- anatase TiO2 (I41/amd) with H on 1.56% of the O sites (9.1×10²⁰ cm⁻³), periodic array of neutral dopants, at the undoped r2SCAN lattice, site symmetry mm2: r2SCAN meta-GGA (remark: not checked against measurements) mean nearest-neighbor distance of H 2.041 Å, shortest nearest-neighbor distance of H 2.015 Å, longest nearest-neighbor distance of H 2.093 Å, displacement of H from the lattice site 0.02 Å, mean nearest-neighbor distance of the replaced atom in the undoped host 1.951 Å